First-principles data

compound, symmetry, functional, barycentre of the filled part of the Sn 5p band referenced to the Fermi energy [eV], occupation n_4s per As atom, barycentre of the filled part of the As 4s band referenced to the Fermi energy [eV], occupation n_4p per As atom, barycentre of the filled part of the As 4p band referenced to the Fermi energy [eV], occupation n_4p per Se atom
SnLa4AsSe2, #10, r²SCAN+rVV10, -1.26, 1.5, -10.41, 3.8, -2.43, 4.5